Simulation summary

Within MACE-MPA-0 (machine-learned potential), ZrAl₂PbO₆ (P3̄m1) is found to have a polycrystalline shear modulus in the Voigt-Reuss-Hill approximation of 49.81 GPa, a modulus of elasticity (Hill average) of 133.1 GPa, a single-crystal elastic constant C11 of 159.3 GPa, a single-crystal elastic constant C12 of 97.84 GPa, a single-crystal elastic constant C13 of 123.2 GPa and a single-crystal elastic constant C33 of 266.2 GPa.
A (100)-oriented surface of MgNaSb (P4/nmm) (11.5 Å film) was studied in HSE06@PBE, where its conduction band minimum below the vacuum level equals 3.07 eV.
Within DFT (LDA), a (110)-oriented surface of GaInAuCa (C2/m) (8.2 Å film) is found to have a WF of 3.32 eV.
Within hybrid DFT (HSE06), a (100)-oriented surface of GaCu₇Si₂ (I4/mmm) (5.9 Å film) is found to have a density of states within about 0.2 eV of the Fermi energy of 0.219 states/eV per atom.
Within hybrid DFT (HSE06), HgCu₂GeSe₃Te (Cm) is found to have a density of states within about 0.4 eV of the Fermi energy of 0.027 states/eV per atom.
Fe₄NbHf₅ (P4/mmm) was studied in r2SCAN-L, where its density of states within about 0.2 eV of the Fermi energy equals 0.441 states/eV per atom.
Within hybrid DFT (HSE06), a (110)-oriented surface of GaZn₂Y₃ (P4/mmm) (7.5 Å film) is found to have a density of states within about 0.2 eV of the Fermi energy of 0.598 states/eV per atom.
A nanosheet of AlCdCl₄ (P1̄) (2 layers) was studied in DFT (LDA) (remark: doubtful), where its reciprocal of the direction-averaged inverse hole effective mass equals 4.592 m_e.
Cs₄H₃Br (Pmmm) was studied in hybrid DFT (HSE06), where its cell volume per atom equals 38.6 Å³/atom.
Within HSEsol, Ga₂ScY₂ (P4/mbm) is found to have a density of states within about 0.4 eV of the Fermi energy of 0.669 states/eV per atom.
The As(N) defect in InHf₂N (R3̄m) (1 in 7) was studied in r2SCAN+SOC, where its density of states within about 0.4 eV of the Fermi energy equals 0.369 states/eV per atom.
Within DFT (r2SCAN), a (110) film of PtAg (about 8 Å thick ({100} on the underlying cubic axes), with Cd for the outermost Ag) (remark: doubtful) is found to have a WF of 4.69 eV.